Calculated properties

1. SrHBr (P4/nmm), Te_{Br}, sublattice concentration 1/16: PET-OMat-S (machine-learned potential) substitution energy E_sub 1.8 eV
2. ordered Hf0.5Ti0.5GaAs (C2): DFT-PBEsol E_form -0.6 eV/atom
3. monoclinic HfO2 (P21/c), (010) surface, 5.2 Å film: DFT-PBEsol CBM depth below vacuum 1.9 eV [lab value: HfO2 (phase not stated): electron affinity = 2.7 eV]
4. willemite-II Si3N4 (I-43d), C_{N}, 6.25% C doping: DFT-PBE lattice parameter a 6.534 Å, mean distance between the dopant and its 3 nearest neighbours 1.834 Å, relative change in volume per atom 1.199 %
5. ordered YSc0.5Al0.5N2(11-20) (R3m), film thickness 6.6 Å: DFT-PBE mean nearest-neighbor separation 2.062 Å, separation of the film's two opposite outermost atomic planes 5.269 Å, shortest interatomic distance 1.854 Å
6. chalcopyrite AgAlTe2: DFT-PBE (remark: doubtful) static dielectric constant ε0 11
7. Zn3GeO4(11-20) (R3m), film thickness 8.5 Å: DFT-r2SCAN theoretical energy gap 1.3 eV
8. rhodochrosite (MnCO3) (R-3c): DFT-PBEsol theoretical widest gap in the density of states around EF 2.075 eV, theoretical ε(lowest unoccupied) − ε(highest occupied) 2.075 eV
9. rocksalt CdTe: r2SCAN+D4 (remark: doubtful) density of states N(E) averaged over approximately EF ± 0.4 eV 0.294 states/eV per atom
10. Li3Bi(10-11) (P63/mmc), film thickness 11.2 Å: DFT-PBEsol E_vac − E_VBM 3.3 eV [lab value: Li3Bi (Fm-3m): ionisation energy = 3.6 eV (photoemissive threshold)]
11. Hf2Zr2C3N (R-3m), Pb_{Hf}, sublattice concentration 1/8: DFT-r2SCAN density of states N(E) averaged over approximately EF ± 0.4 eV 0.186 states/eV per atom
12. tetragonal LiH2N, V_{Li}^{0} (13-fold site), 32-atom supercell: DFT-PBEsol (remark: doubtful) maximum local spin moment 0.124 μB
13. ordered NaCl0.6Br0.4(100) (C2/m), film thickness 18.2 Å: HSE06@PBE E_vac − E_VBM 7.3 eV
14. KBiTe2 (R-3m), As_{Te}, -0.8% biaxial strain in the (0001) plane, 1/14 doping: DFT-r2SCAN total magnetic moment per cell 1 μB, maximum local spin moment 0.170 μB
15. Sb2SeTe2 (R-3m), two-dimensional crystal, 1-layer-thick film: DFT-HSE06 (remark: doubtful) CBM depth below vacuum 4.0 eV
16. ordered InSe0.5S0.5 (P3m1), two-dimensional crystal, 3-layer: GLLB-SC mh* (harmonic average over directions) 2.143 m_0